DFT (r2SCAN) run on Be2B6N7 [R-3m] finished: formation energy = -1.12 eV per atom